With r²SCAN+rVV10, we obtain for BuSH adsorbed on amorphous HfO2 with 6.7 OH per nm² (associative (non-dissociative) adsorption at 0.84 nm⁻²) (remark: one small patch, and a learned potential made the glass) a total Bader charge summed over the adsorbate atoms, net of nuclear charge of 0.03 e and a vacuum energy level shift on adsorption of -0.09 eV.
With r²SCAN+rVV10, we obtain for Ti(NMe2)4 adsorbed on Ru(0001), with a quarter layer of O in hcp hollows (2×2) (associative (non-dissociative) adsorption at 0.99 nm⁻²) a total Bader charge summed over the adsorbate atoms, net of nuclear charge of 0.30 e and a work function change upon adsorption of -2.08 eV.
With rev-vdW-DF2, we obtain for the CoH(PF3)3 adsorbate on the Co/Si-terminated CoSi(100) slab with a pre-existing Si adlayer of 15.4 atoms nm⁻² (simulation cell of 1.56 nm² in the surface plane) (remark: the layer is metastable) a q_Bader(ads) of -0.45 e, an adsorption-induced work function change of 0.20 eV and a highest unscaled harmonic adsorbate frequency ω_max of 1394 cm⁻¹.
With rev-vdW-DF2, we obtain for Cu(acac)2 adsorbed on Al-terminated θ-CuAl2(001) precovered with 15.9 Al per nm² (1.83 nm² cell, acac: acetylacetonate) (remark: a bond is so stretched that an adsorbate may be little more than its pieces; an adsorbed state may be short-lived; it may split as it lands) a q_Bader(ads) of -2.62 e, an adsorption-induced work function change of -0.84 eV and a highest unscaled harmonic adsorbate frequency ω_max of 3117 cm⁻¹.